Simulation summary

At the v2-sregTM level, SnGe4C (space group I-4m2) (+1.5% biaxial strain in the (001) plane, other dimensions held) shows a calculated band gap of 0.00 eV. According to r²SCAN+D3(BJ)-ATM, H4 I1 N1 (space group Imm2, No. 44) (remark: without LO-TO splitting) has a top optical phonon of 3437 cm-1. According to LDA, Ba2 Cu1 S3 (space group Immm, No. 71) has a lowest optical phonon at the zone centre (negative if imaginary) of 62.03 cm⁻¹. At the PBEsol level, Fe1 Ru1 Sc2 (space group P4/mmm, No. 123) (remark: doubtful: the cell and its end members may not have kept one structure) shows an energy of mixing from ScFe and ScRu in the Pm-3m structure of -0.003 meV/atom.